First-principles data

The (010) facet of orthorhombic Ag2PdO2 in Immm, orthorhombic (9.0 Å thick) was studied in LAK, where its calculated band gap Eg equals 0.0 eV.

orthorhombic GaS in Amm2, orthorhombic was studied in HSE06+D3(BJ), where its calculated band gap Eg equals 2.4 eV. Measurements on GaS (phase not stated) find a band gap of 2.5 eV (indirect, bulk).

Within HSE06, the (110) facet of cubic HfPtNiIn in F-43m, cubic (6.8 Å thick) is found to have a calculated band gap Eg of 0.0 eV.

Within vdW-DF3-opt2, the (100) surface of NbPd4 in I4/m (9.4 Å film) is found to have a calculated band gap Eg of 0.0 eV.